With r2SCAN with semicore states, we obtain for an In atom (bonded to 5 O at 2.05 to 2.59 Å) in amorphous InGaZnO4 with a low mass density of 5.53 g cm⁻³ (defect-free, quenched sample 7) (remark: such values missed their lab check, which had only other elements; a learned potential made the glass) a quadrupole coupling C_Q of ¹¹⁵In of -241 MHz.